Computed values

- Li31ZnO(CN2)15(OH) (Cm, No. 8): derived from HSE06, and from the study of self-trapping (r²SCAN+rVV10, with the carrier's self-interaction removed), with any spin-orbit correction calculated band gap (including any spin-orbit correction) minus the self-trapped hole level depth 2.66 eV
- K5NaLiAl3Ge2O12 (P1): derived from HSE06, and from the study of self-trapping (r²SCAN, with the carrier's self-interaction removed), with any spin-orbit correction calculated band gap (including any spin-orbit correction) minus the self-trapped hole level depth 2.38 eV
- Hf15Ca16TeO48 (P1, No. 1): derived from HSE06, and from the study of self-trapping (r²SCAN, with the carrier's self-interaction removed), with any spin-orbit correction calculated band gap (including any spin-orbit correction) minus the self-trapped hole level depth 2.79 eV
- LaGeO2N (C2/c, No. 15): derived from HSE06, and from the study of self-trapping (r²SCAN+rVV10, with the carrier's self-interaction removed), with any spin-orbit correction calculated band gap (including any spin-orbit correction) minus the self-trapped hole level depth 3.37 eV
- SnNaOF3 (Pnma, No. 62): derived from HSE06, and from the study of self-trapping (r²SCAN, with the carrier's self-interaction removed), with any spin-orbit correction calculated band gap (including any spin-orbit correction) minus the self-trapped hole level depth 1.44 eV
- Sr3GeO6 (Pbcn, No. 60): derived from HSE06, and from the study of self-trapping (r²SCAN, with the carrier's self-interaction removed), with any spin-orbit correction calculated band gap (including any spin-orbit correction) minus the self-trapped hole level depth 2.84 eV
- K2MgS2 (Ibam): derived from HSE06, and from the study of self-trapping (r²SCAN, with the carrier's self-interaction removed), with any spin-orbit correction calculated band gap (including any spin-orbit correction) minus the self-trapped hole level depth 2.81 eV